Q: What does DFT (r2SCAN) give for a freestanding 0.62-nm-thick (010)-oriented thin film of TiSi2 (Fddd) (ordered fluorine adatoms on the upper surface at 4.9 per nm², 9 atomic planes, both surfaces ending in silicon and cut 0.72 Å above the nearest underlying titanium plane, axes a, b, c in order of increasing length) (remark: not checked against measurements)?
A: The adsorption energy per F atom relative to ½ F2 (negative = bound, no ZPE) is -4.45 eV.

Task: estimate the PBEsol on rescaled r2SCAN geometries result for a free-standing 1.75 nm thick (100) film of CoSi (P213) (32 atomic layers, both faces Co/Si-terminated and cut 0.87 Å above the next Co/Si layer, with 5.2 F atoms/nm² adsorbed in an ordered layer on the top face) (remark: not checked against measurements).
Answer: adsorption energy per F atom relative to ½ F2 (negative = bound, no ZPE) -3.76 eV

Q: What does DFT (r2SCAN) give for a freestanding 1.19-nm-thick (111)-oriented thin film of Au (Fm-3m) (thickness: 5 atomic layers, adsorbate: F (ordered, top side only), coverage: 6.8 atoms/nm²) (remark: not checked against measurements)?
A: The adsorption energy per F atom relative to ½ F2 (negative = bound, no ZPE) is -1.80 eV.